## amorphous ternary oxide containing gallium and zinc in a mole ratio of 1 to 1, O atom (of a hydroxyl; neighbours Ga at 1.85 Å (which has 4 O), Ga at 1.88 Å (4 O); H at 1.028 Å; 1.03 Å from the defect) at interstitial H (charge +1; as a hydroxyl; nearest metals Ga at 2.4 Å, Ga at 2.5 Å, Ga at 2.5 Å, Zn at 2.6 Å and Zn at 2.7 Å), broadened by 1 eV, energy scale aligned to the experimental peak of ZnO
r2SCAN with half a core hole results
remark: such values missed their lab check; a learned potential made the glass
leading-edge position of the O K-edge XAS at σ_abs = 0.25 Mb: 534.37 eV
O K-edge absorption centroid position in the 528–548 eV window: 540.56 eV
O K-edge NEXAFS peak position (1st of 2): 538.6 eV
photon energy of O K-edge absorption peak 2 of 2: 541.5 eV

## amorphous 5:1:3 indium-gallium-zinc oxide, O atom (neighbours Zn at 1.89 Å (which has 4 O), Zn at 2.01 Å (4 O), Zn at 2.02 Å (4 O), In at 2.31 Å (5 O); 3.3 Å from the defect) at an O vacancy (charge +2; the missing O was bonded to 2 In and 2 Zn; nearest metals In at 2.1 Å, Zn at 2.4 Å, In at 2.5 Å, Zn at 2.7 Å and Zn at 2.9 Å), broadened by 1 eV, energy scale aligned to the experimental peak of ZnO
LAK with a full core hole on r2SCAN geometries results
remark: such values missed their lab check; a learned potential made the glass; includes a lasting rearrangement of the glass
leading-edge position of the O K-edge XAS at σ_abs = 0.25 Mb: 531.55 eV
O K-edge absorption centroid position in the 528–548 eV window: 538.50 eV
O K-edge NEXAFS peak position (1st of 3): 533.5 eV
photon energy of O K-edge absorption peak 2 of 3: 536.8 eV
oxygen K-edge NEXAFS peak position (3rd peak out of 3): 541.5 eV

## amorphous 1:3:6 indium-gallium-zinc oxide, mean spectrum of 8 random O atoms, pristine, quenched model 5, 1 eV broadening, energies calibrated against the measured ZnO peak
r2SCAN with half a core hole results
remark: such values missed their lab check; a learned potential made the glass
leading-edge position of the O K-edge XAS at σ_abs = 0.25 Mb: 532.00 eV
O K-edge absorption centroid position in the 528–548 eV window: 538.88 eV
E_peak of the O K-edge absorption (single peak): 535.7 eV

## amorphous 1:3:2 indium-gallium-zinc oxide, O atom (neighbours Ga at 1.82 Å (which has 4 O), Ga at 1.88 Å (4 O), Zn at 1.96 Å (3 O); 2.97 Å from the defect) at an O vacancy (charge 0; the missing O was bonded to 1 In and 2 Zn; nearest metals Zn at 1.8 Å, In at 1.8 Å, Zn at 1.8 Å, In at 3.4 Å and In at 3.4 Å), broadened by 1 eV, energy scale aligned to the experimental peak of ZnO
LAK with a full core hole on r2SCAN geometries results
remark: such values missed their lab check; a learned potential made the glass
leading-edge position of the O K-edge XAS at σ_abs = 0.25 Mb: 532.45 eV
O K-edge absorption centroid position in the 528–548 eV window: 538.65 eV
O K-edge NEXAFS peak position (1st of 2): 533.9 eV
photon energy of O K-edge absorption peak 2 of 2: 536.9 eV

## amorphous ternary oxide containing indium and gallium in a mole ratio of 2 to 1, O atom (neighbours In at 2.08 Å (which has 5 O), In at 2.15 Å (5 O), In at 2.24 Å (6 O)), pristine, quenched model 4, 1 eV broadening, energies calibrated against the measured ZnO peak
r2SCAN with a full core hole results
remark: such values missed their lab check; a learned potential made the glass
leading-edge position of the O K-edge XAS at σ_abs = 0.25 Mb: 530.50 eV
O K-edge absorption centroid position in the 528–548 eV window: 537.84 eV
O K-edge NEXAFS peak position (1st of 3): 532.0 eV
photon energy of O K-edge absorption peak 2 of 3: 536.2 eV
oxygen K-edge NEXAFS peak position (3rd peak out of 3): 537.6 eV

## InGaZnO4 (amorphous, low density, 4.75 g/cm³), O atom (neighbours Ga at 1.81 Å (which has 4 O), In at 2.09 Å (5 O), Zn at 2.18 Å (5 O), In at 2.41 Å (5 O)), pristine, quenched model 8, 1 eV broadening, energies calibrated against the measured ZnO peak
LAK with a full core hole on r2SCAN geometries results
remark: such values missed their lab check; a learned potential made the glass
leading-edge position of the O K-edge XAS at σ_abs = 0.25 Mb: 531.78 eV
O K-edge absorption centroid position in the 528–548 eV window: 538.42 eV
O K-edge NEXAFS peak position (1st of 3): 534.6 eV
photon energy of O K-edge absorption peak 2 of 3: 537.3 eV
oxygen K-edge NEXAFS peak position (3rd peak out of 3): 540.2 eV

## amorphous In-Ga-Zn oxide (In:Ga:Zn = 5:1:6), random O atom, defect-free
r2SCAN with a full core hole results
remark: such values missed their lab check; a learned potential made the glass
average O K-edge NEXAFS onset energy (10 sites each bonded to 3 In and 1 Zn, 0.25 Mb cross-section criterion, 1 eV broadening, aligned using the experimental ZnO peak): 531.59 eV
3-site average of the K-shell photoabsorption threshold Eth of O in 4-fold In coordination (0.25 Mb crossing, 1 eV smearing, calibrated to the experimental ZnO peak position): 531.46 eV
site-averaged O K-edge XANES onset energy (5 sites with 1 In, 1 Ga, and 2 Zn nearest neighbors, 0.25 Mb cross-section criterion, 1 eV broadening, energy scale aligned with the measured ZnO peak): 532.22 eV
average O K-edge NEXAFS onset energy (3 sites each bonded to 1 In and 2 Zn, 0.25 Mb cross-section criterion, 1 eV broadening, aligned using the experimental ZnO peak): 531.51 eV
average O K-edge NEXAFS onset energy (7 sites each bonded to 1 In and 3 Zn, 0.25 Mb cross-section criterion, 1 eV broadening, aligned using the experimental ZnO peak): 531.86 eV
3-site average of the K-shell photoabsorption threshold Eth of O in 4-fold Zn coordination (0.25 Mb crossing, 1 eV smearing, calibrated to the experimental ZnO peak position): 532.11 eV

## amorphous ternary oxide containing indium and zinc in a mole ratio of 2 to 1, O atom (of a hydroxyl; neighbours In at 2.16 Å (which has 6 O), In at 2.17 Å (5 O), In at 2.33 Å (5 O); H at 0.990 Å; 0.99 Å from the defect) at interstitial H (charge +1; as a hydroxyl; nearest metals In at 2.6 Å, In at 2.6 Å, In at 2.7 Å, Zn at 2.8 Å and Zn at 2.9 Å), broadened by 1 eV, energy scale aligned to the experimental peak of ZnO
LAK with a full core hole on r2SCAN geometries results
remark: such values missed their lab check; a learned potential made the glass
leading-edge position of the O K-edge XAS at σ_abs = 0.25 Mb: 533.81 eV
O K-edge absorption centroid position in the 528–548 eV window: 539.30 eV
E_peak of the O K-edge absorption (single peak): 538.3 eV

## amorphous 2:1:1 indium-gallium-zinc oxide, O atom (neighbours Ga at 1.88 Å (which has 4 O), Zn at 1.96 Å (4 O), In at 2.09 Å (4 O)), pristine, quenched model 5, 1 eV broadening, energies calibrated against the measured ZnO peak
LAK with a full core hole on r2SCAN geometries results
remark: such values missed their lab check; a learned potential made the glass
leading-edge position of the O K-edge XAS at σ_abs = 0.25 Mb: 531.65 eV
O K-edge absorption centroid position in the 528–548 eV window: 538.31 eV
O K-edge NEXAFS peak position (1st of 2): 534.8 eV
photon energy of O K-edge absorption peak 2 of 2: 536.5 eV

## amorphous Ga-Zn oxide (Ga:Zn = 2:1), O atom (of a hydroxyl; neighbours Zn at 1.89 Å (which has 4 O), Zn at 1.89 Å (4 O); H at 0.992 Å; 0.99 Å from the defect) at interstitial H (charge +1; as a hydroxyl; nearest metals Zn at 2.3 Å, Ga at 2.4 Å, Zn at 2.5 Å, Ga at 2.7 Å and Ga at 3.2 Å), 1 eV broadening, energy scale calibrated to ZnO's measured peak
r2SCAN with a full core hole results
remark: such values missed their lab check; a learned potential made the glass; includes a lasting rearrangement of the glass
leading-edge position of the O K-edge XAS at σ_abs = 0.25 Mb: 533.21 eV
O K-edge absorption centroid position in the 528–548 eV window: 539.73 eV
O K-edge NEXAFS peak position (1st of 3): 538.3 eV
photon energy of O K-edge absorption peak 2 of 3: 540.2 eV
oxygen K-edge NEXAFS peak position (3rd peak out of 3): 545.2 eV

## amorphous 3:2:1 indium-gallium-zinc oxide, O atom (neighbours Ga at 1.85 Å (which has 4 O), In at 2.19 Å (6 O), In at 2.22 Å (4 O); 3.24 Å from the defect) at an O vacancy (charge 0; the missing O was bonded to 3 In and 1 Zn; nearest metals In at 1.9 Å, Zn at 1.9 Å, In at 2.1 Å, In at 3.2 Å and Zn at 3.5 Å), broadened by 1 eV, energy scale aligned to the experimental peak of ZnO
LAK with a full core hole on r2SCAN geometries results
remark: such values missed their lab check; a learned potential made the glass; it may ionize in a larger cell
leading-edge position of the O K-edge XAS at σ_abs = 0.25 Mb: 531.59 eV
O K-edge absorption centroid position in the 528–548 eV window: 538.08 eV
O K-edge NEXAFS peak position (1st of 3): 533.7 eV
photon energy of O K-edge absorption peak 2 of 3: 535.4 eV
oxygen K-edge NEXAFS peak position (3rd peak out of 3): 544.5 eV

## amorphous 2:3:1 indium-gallium-zinc oxide, O atom (neighbours Ga at 1.90 Å (which has 5 O), Ga at 2.01 Å (5 O), In at 2.17 Å (6 O), Ga at 2.19 Å (5 O); 2.4 Å from the defect) at an O vacancy (charge +2; the missing O was bonded to 1 In and 2 Ga; nearest metals In at 2.1 Å, Ga at 2.3 Å, Ga at 2.5 Å, Ga at 2.6 Å and Ga at 3.5 Å), broadened by 1 eV, energy scale aligned to the experimental peak of ZnO
r2SCAN with a full core hole results
remark: such values missed their lab check; a learned potential made the glass
leading-edge position of the O K-edge XAS at σ_abs = 0.25 Mb: 532.34 eV
O K-edge absorption centroid position in the 528–548 eV window: 538.72 eV
O K-edge NEXAFS peak position (1st of 2): 534.8 eV
photon energy of O K-edge absorption peak 2 of 2: 540.8 eV

## amorphous 1:1:2 indium-gallium-zinc oxide, O atom (neighbours Ga at 1.78 Å (which has 4 O), In at 2.05 Å (5 O), Zn at 2.10 Å (5 O)), pristine, quenched model 5, 1 eV broadening, energies calibrated against the measured ZnO peak
r2SCAN with half a core hole results
remark: such values missed their lab check; a learned potential made the glass
leading-edge position of the O K-edge XAS at σ_abs = 0.25 Mb: 531.30 eV
O K-edge absorption centroid position in the 528–548 eV window: 538.94 eV
O K-edge NEXAFS peak position (1st of 6): 533.7 eV
photon energy of O K-edge absorption peak 2 of 6: 535.3 eV
oxygen K-edge NEXAFS peak position (3rd peak out of 6): 537.7 eV
oxygen K-edge absorption peak energy (4th of 6 peaks): 539.5 eV

## amorphous In-Zn oxide (In:Zn = 1:2), O atom (of a hydroxyl; neighbours Zn at 1.89 Å (which has 4 O), Zn at 1.94 Å (4 O), Zn at 2.05 Å (4 O); H at 1.060 Å; 1.06 Å from the defect) at interstitial H (charge +1; as a hydroxyl; nearest metals Zn at 2.4 Å, Zn at 2.4 Å, Zn at 2.5 Å, Zn at 2.6 Å and In at 2.6 Å), 1 eV broadening, energy scale calibrated to ZnO's measured peak
r2SCAN with half a core hole results
remark: such values missed their lab check; a learned potential made the glass
leading-edge position of the O K-edge XAS at σ_abs = 0.25 Mb: 533.47 eV
O K-edge absorption centroid position in the 528–548 eV window: 540.57 eV
O K-edge NEXAFS peak position (1st of 3): 538.4 eV
photon energy of O K-edge absorption peak 2 of 3: 541.6 eV
oxygen K-edge NEXAFS peak position (3rd peak out of 3): 546.3 eV

## amorphous 3:1:1 indium-gallium-zinc oxide, hydroxyl's O at interstitial H (charge +1)
LAK with a full core hole on r2SCAN geometries results
remark: such values missed their lab check; a learned potential made the glass; some sites aren't minima in HSE06; some sites include a lasting rearrangement of the glass
onset energy E_onset of the O K absorption edge at 0.25 Mb (average of 32 site values, 1 eV broadening, calibrated against the measured ZnO peak): 533.33 eV
O K-edge onset (σ = 0.25 Mb, 1 eV broadening, calibrated to expt. ZnO peak, min. of 32 sites): 532.31 eV
maximum O K-edge absorption onset over 32 sites (cross-section threshold 0.25 Mb, 1 eV broadening, calibrated to the measured ZnO peak): 534.08 eV
O K-edge NEXAFS onset scatter (1σ, N = 32 sites): 0.40 eV
average O K-edge NEXAFS onset energy (5 sites each bonded to 2 In and 1 Zn, 0.25 Mb cross-section criterion, 1 eV broadening, aligned using the experimental ZnO peak): 533.30 eV
13-site average of the K-shell photoabsorption threshold Eth of O in 3-fold In coordination (0.25 Mb crossing, 1 eV smearing, calibrated to the experimental ZnO peak position): 533.28 eV

## amorphous ternary oxide containing gallium and zinc in a mole ratio of 1 to 5, O atom (of a hydroxyl; neighbours Zn at 1.94 Å (which has 4 O), Zn at 2.01 Å (4 O), Zn at 2.10 Å (4 O); H at 0.994 Å; 0.99 Å from the defect) at interstitial H (charge +1; as a hydroxyl; nearest metals Zn at 2.5 Å, Ga at 2.5 Å, Zn at 2.5 Å, Zn at 2.6 Å and Zn at 2.7 Å), broadened by 1 eV, energy scale aligned to the experimental peak of ZnO
r2SCAN with half a core hole results
remark: such values missed their lab check; a learned potential made the glass
leading-edge position of the O K-edge XAS at σ_abs = 0.25 Mb: 533.74 eV
O K-edge absorption centroid position in the 528–548 eV window: 540.56 eV
O K-edge NEXAFS peak position (1st of 3): 535.6 eV
photon energy of O K-edge absorption peak 2 of 3: 540.9 eV
oxygen K-edge NEXAFS peak position (3rd peak out of 3): 546.0 eV

## amorphous 2:1:3 indium-gallium-zinc oxide, O atom (neighbours Ga at 1.81 Å (which has 4 O), Zn at 2.01 Å (4 O), Zn at 2.09 Å (4 O), Zn at 2.13 Å (5 O)), pristine, quenched model 5, 1 eV broadening, energies calibrated against the measured ZnO peak
LAK with a full core hole on r2SCAN geometries results
remark: such values missed their lab check; a learned potential made the glass
leading-edge position of the O K-edge XAS at σ_abs = 0.25 Mb: 532.06 eV
O K-edge absorption centroid position in the 528–548 eV window: 538.42 eV
O K-edge NEXAFS peak position (1st of 3): 534.3 eV
photon energy of O K-edge absorption peak 2 of 3: 536.0 eV
oxygen K-edge NEXAFS peak position (3rd peak out of 3): 537.9 eV

## Ga2O3 with an amorphous structure, O atom (neighbours Ga at 1.86 Å (which has 4 O), Ga at 1.89 Å (5 O), Ga at 1.92 Å (4 O)), pristine, quenched model 7, 1 eV broadening, energies calibrated against the measured ZnO peak
r2SCAN with a full core hole results
remark: such values missed their lab check; a learned potential made the glass
leading-edge position of the O K-edge XAS at σ_abs = 0.25 Mb: 532.98 eV
O K-edge absorption centroid position in the 528–548 eV window: 538.62 eV
O K-edge NEXAFS peak position (1st of 2): 534.5 eV
photon energy of O K-edge absorption peak 2 of 2: 541.0 eV

## amorphous ternary oxide containing indium and zinc in a mole ratio of 1 to 5, O atom (neighbours Zn at 1.93 Å (which has 4 O), Zn at 2.00 Å (4 O), In at 2.10 Å (5 O), Zn at 2.16 Å (5 O); 2.53 Å from the defect) at an O vacancy (charge +2; the missing O was bonded to 3 In and 2 Zn; nearest metals In at 2.5 Å, In at 2.5 Å, Zn at 2.5 Å, In at 2.6 Å and Zn at 2.7 Å), broadened by 1 eV, energy scale aligned to the experimental peak of ZnO
r2SCAN with a full core hole results
remark: such values missed their lab check; a learned potential made the glass
leading-edge position of the O K-edge XAS at σ_abs = 0.25 Mb: 531.76 eV
O K-edge absorption centroid position in the 528–548 eV window: 538.30 eV
O K-edge NEXAFS peak position (1st of 2): 535.3 eV
photon energy of O K-edge absorption peak 2 of 2: 536.8 eV

## amorphous 10:1:1 indium-gallium-zinc oxide, O atom (of a hydroxyl; neighbours Zn at 1.99 Å (which has 5 O), In at 2.25 Å (6 O), In at 2.33 Å (5 O); H at 0.988 Å; 0.99 Å from the defect) at interstitial H (charge +1; as a hydroxyl; nearest metals Zn at 2.5 Å, In at 2.8 Å, In at 2.9 Å, In at 2.9 Å and In at 3.0 Å), broadened by 1 eV, energy scale aligned to the experimental peak of ZnO
r2SCAN with a full core hole results
remark: such values missed their lab check; a learned potential made the glass
leading-edge position of the O K-edge XAS at σ_abs = 0.25 Mb: 533.34 eV
O K-edge absorption centroid position in the 528–548 eV window: 539.38 eV
E_peak of the O K-edge absorption (single peak): 538.6 eV

## amorphous 2:1:2 indium-gallium-zinc oxide, O atom (of a hydroxyl; neighbours Zn at 2.03 Å (which has 4 O), In at 2.15 Å (6 O), In at 2.29 Å (6 O); H at 1.011 Å; 1.01 Å from the defect) at interstitial H (charge +1; as a hydroxyl; nearest metals In at 2.6 Å, Zn at 2.7 Å, In at 2.7 Å, Ga at 2.7 Å and In at 3.0 Å), broadened by 1 eV, energy scale aligned to the experimental peak of ZnO
LAK with a full core hole on r2SCAN geometries results
remark: such values missed their lab check; a learned potential made the glass
leading-edge position of the O K-edge XAS at σ_abs = 0.25 Mb: 533.66 eV
O K-edge absorption centroid position in the 528–548 eV window: 539.36 eV
O K-edge NEXAFS peak position (1st of 2): 535.8 eV
photon energy of O K-edge absorption peak 2 of 2: 539.6 eV

## amorphous In-Ga-Zn oxide (In:Ga:Zn = 1:2:1), O atom (neighbours Zn at 1.95 Å (which has 4 O), Ga at 1.95 Å (5 O), Ga at 2.02 Å (5 O), Zn at 2.03 Å (4 O)), defect-free, quenched sample 8, 1 eV broadening, energy scale calibrated to ZnO's measured peak
LAK with a full core hole on r2SCAN geometries results
remark: such values missed their lab check; a learned potential made the glass
leading-edge position of the O K-edge XAS at σ_abs = 0.25 Mb: 532.82 eV
O K-edge absorption centroid position in the 528–548 eV window: 538.76 eV
O K-edge NEXAFS peak position (1st of 4): 534.5 eV
photon energy of O K-edge absorption peak 2 of 4: 536.4 eV
oxygen K-edge NEXAFS peak position (3rd peak out of 4): 541.0 eV
oxygen K-edge absorption peak energy (4th of 4 peaks): 545.1 eV

## amorphous ternary oxide containing gallium and zinc in a mole ratio of 1 to 2, O atom (neighbours Ga at 1.83 Å (which has 4 O), Ga at 1.89 Å (4 O), Zn at 1.93 Å (4 O)), pristine, quenched model 3, 1 eV broadening, energies calibrated against the measured ZnO peak
LAK with a full core hole on r2SCAN geometries results
remark: such values missed their lab check; a learned potential made the glass
leading-edge position of the O K-edge XAS at σ_abs = 0.25 Mb: 532.26 eV
O K-edge absorption centroid position in the 528–548 eV window: 538.82 eV
O K-edge NEXAFS peak position (1st of 3): 535.1 eV
photon energy of O K-edge absorption peak 2 of 3: 536.9 eV
oxygen K-edge NEXAFS peak position (3rd peak out of 3): 543.3 eV

## amorphous In-Ga-Zn oxide (In:Ga:Zn = 1:4:1), O atom (neighbours Ga at 1.82 Å (which has 4 O), Ga at 1.84 Å (4 O), Ga at 2.11 Å (5 O)), defect-free, quenched sample 2, 1 eV broadening, energy scale calibrated to ZnO's measured peak
LAK with a full core hole on r2SCAN geometries results
remark: such values missed their lab check; a learned potential made the glass
leading-edge position of the O K-edge XAS at σ_abs = 0.25 Mb: 532.30 eV
O K-edge absorption centroid position in the 528–548 eV window: 538.55 eV
O K-edge NEXAFS peak position (1st of 2): 534.2 eV
photon energy of O K-edge absorption peak 2 of 2: 538.1 eV

## amorphous In-Ga oxide (In:Ga = 1:2), O atom (of a hydroxyl; neighbours Ga at 1.93 Å (which has 5 O), In at 2.41 Å (7 O); H at 0.971 Å; 0.97 Å from the defect) at interstitial H (charge +1; as a hydroxyl; nearest metals Ga at 2.3 Å, In at 2.7 Å, Ga at 3.1 Å, In at 3.3 Å and Ga at 3.3 Å), 1 eV broadening, energy scale calibrated to ZnO's measured peak
r2SCAN with half a core hole results
remark: such values missed their lab check; a learned potential made the glass
leading-edge position of the O K-edge XAS at σ_abs = 0.25 Mb: 534.14 eV
O K-edge absorption centroid position in the 528–548 eV window: 539.75 eV
O K-edge NEXAFS peak position (1st of 3): 536.9 eV
photon energy of O K-edge absorption peak 2 of 3: 539.2 eV
oxygen K-edge NEXAFS peak position (3rd peak out of 3): 546.2 eV

## amorphous ternary oxide containing gallium and zinc in a mole ratio of 5 to 1, O atom (neighbours Ga at 1.89 Å (which has 5 O), Ga at 1.90 Å (5 O), Zn at 1.90 Å (5 O)), pristine, quenched model 2, 1 eV broadening, energies calibrated against the measured ZnO peak
r2SCAN with half a core hole results
remark: such values missed their lab check; a learned potential made the glass
leading-edge position of the O K-edge XAS at σ_abs = 0.25 Mb: 532.23 eV
O K-edge absorption centroid position in the 528–548 eV window: 539.62 eV
O K-edge NEXAFS peak position (1st of 2): 534.7 eV
photon energy of O K-edge absorption peak 2 of 2: 541.9 eV

## amorphous ternary oxide containing indium and gallium in a mole ratio of 1 to 1, O atom (neighbours Ga at 1.89 Å (which has 4 O), Ga at 1.93 Å (4 O), Ga at 1.94 Å (4 O); 2.34 Å from the defect) at an O vacancy (charge 0; the missing O was bonded to 2 In and 2 Ga; nearest metals In at 2.0 Å, Ga at 2.0 Å, Ga at 2.4 Å, In at 2.9 Å and In at 3.4 Å), broadened by 1 eV, energy scale aligned to the experimental peak of ZnO
r2SCAN with half a core hole results
remark: such values missed their lab check; a learned potential made the glass
leading-edge position of the O K-edge XAS at σ_abs = 0.25 Mb: 532.29 eV
O K-edge absorption centroid position in the 528–548 eV window: 538.70 eV
O K-edge NEXAFS peak position (1st of 3): 534.9 eV
photon energy of O K-edge absorption peak 2 of 3: 537.8 eV
oxygen K-edge NEXAFS peak position (3rd peak out of 3): 541.7 eV

## amorphous In-Ga-Zn oxide (In:Ga:Zn = 3:1:2), O atom (of a hydroxyl; neighbours In at 2.25 Å (which has 5 O), In at 2.27 Å (5 O), In at 2.51 Å (7 O); H at 0.979 Å; 0.98 Å from the defect) at interstitial H (charge +1; as a hydroxyl; nearest metals Zn at 2.5 Å, In at 2.5 Å, In at 2.8 Å, In at 2.9 Å and Ga at 2.9 Å), 1 eV broadening, energy scale calibrated to ZnO's measured peak
r2SCAN with a full core hole results
remark: such values missed their lab check; a learned potential made the glass
leading-edge position of the O K-edge XAS at σ_abs = 0.25 Mb: 532.72 eV
O K-edge absorption centroid position in the 528–548 eV window: 538.96 eV
O K-edge NEXAFS peak position (1st of 2): 535.3 eV
photon energy of O K-edge absorption peak 2 of 2: 538.9 eV

## amorphous In-Zn oxide (In:Zn = 5:1), O atom (neighbours Zn at 2.03 Å (which has 5 O), In at 2.20 Å (5 O), In at 2.23 Å (5 O), In at 2.32 Å (6 O)), defect-free, quenched sample 4, 1 eV broadening, energy scale calibrated to ZnO's measured peak
r2SCAN with half a core hole results
remark: such values missed their lab check; a learned potential made the glass
leading-edge position of the O K-edge XAS at σ_abs = 0.25 Mb: 530.85 eV
O K-edge absorption centroid position in the 528–548 eV window: 538.16 eV
O K-edge NEXAFS peak position (1st of 4): 532.8 eV
photon energy of O K-edge absorption peak 2 of 4: 535.6 eV
oxygen K-edge NEXAFS peak position (3rd peak out of 4): 538.9 eV
oxygen K-edge absorption peak energy (4th of 4 peaks): 542.2 eV

## amorphous 4:1:1 indium-gallium-zinc oxide, O atom (neighbours Ga at 1.83 Å (which has 4 O), Zn at 2.02 Å (4 O), In at 2.09 Å (5 O); 2.58 Å from the defect) at an O vacancy (charge +2; the missing O was bonded to 2 In, 1 Ga and 1 Zn; nearest metals Zn at 2.2 Å, Ga at 2.3 Å, In at 2.5 Å, In at 2.5 Å and Ga at 3.2 Å), broadened by 1 eV, energy scale aligned to the experimental peak of ZnO
r2SCAN with half a core hole results
remark: such values missed their lab check; a learned potential made the glass; includes a lasting rearrangement of the glass
leading-edge position of the O K-edge XAS at σ_abs = 0.25 Mb: 531.84 eV
O K-edge absorption centroid position in the 528–548 eV window: 538.51 eV
O K-edge NEXAFS peak position (1st of 2): 537.4 eV
photon energy of O K-edge absorption peak 2 of 2: 546.0 eV

## amorphous ternary oxide containing indium and zinc in a mole ratio of 1 to 3, O atom (neighbours Zn at 1.95 Å (which has 4 O), Zn at 2.01 Å (4 O), Zn at 2.02 Å (4 O), In at 2.28 Å (6 O)), pristine, quenched model 5, 1 eV broadening, energies calibrated against the measured ZnO peak
r2SCAN with half a core hole results
remark: such values missed their lab check; a learned potential made the glass
leading-edge position of the O K-edge XAS at σ_abs = 0.25 Mb: 531.85 eV
O K-edge absorption centroid position in the 528–548 eV window: 538.64 eV
O K-edge NEXAFS peak position (1st of 4): 534.1 eV
photon energy of O K-edge absorption peak 2 of 4: 537.2 eV
oxygen K-edge NEXAFS peak position (3rd peak out of 4): 539.5 eV
oxygen K-edge absorption peak energy (4th of 4 peaks): 546.0 eV